First-principles data

Formula	Symmetry	System	Method	Remark	Result
NiAl	Cmmm, no. 65	Mn_Ni, under +1.6% of biaxial strain in the (110) plane, 6.25% Mn	PBEsol	-	density of states N(E) averaged over approximately EF ± 0.4 eV 0.479 states/eV per atom
HfTa3C4	R-3m, no. 166	H_i^0, under +3% of biaxial strain in the (111) plane, 32-atom cell	PBEsol	-	density of states N(E) averaged over approximately EF ± 0.4 eV 0.310 states/eV per atom
Nb2CAs MAX phase	P63/mmc	-	rSCAN	-	density of states N(E) averaged over approximately EF ± 0.4 eV 0.341 states/eV per atom
TaNbCN	P3m1, no. 156	O_N, 11.1% O	PBEsol	-	density of states N(E) averaged over approximately EF ± 0.4 eV 0.469 states/eV per atom
NbW3Se8	P-6m2	I substituting for Se (site 2 of 4), 1 in 24	r²SCAN	-	density of states N(E) averaged over approximately EF ± 0.4 eV 0.275 states/eV per atom
HfTa2NbC4	Cmmm, no. 65	Ta_Nb^0, 32-atom cell	r²SCAN+rVV10	-	density of states N(E) averaged over approximately EF ± 0.4 eV 0.285 states/eV per atom
Ac	Fm-3m	Cs substituting for Ac, 3.7% Cs	PBEsol	doubtful	density of states N(E) averaged over approximately EF ± 0.4 eV 1.586 states/eV per atom
CsCl-type CoSi	Pm-3m, no. 221	Ru_Co, 1 in 16	PBEsol	doubtful: the average over energy may be far from the value at the Fermi level itself, and can even change the other way	density of states N(E) averaged over approximately EF ± 0.4 eV 0.667 states/eV per atom; degree of spin polarisation around EF -28.43 %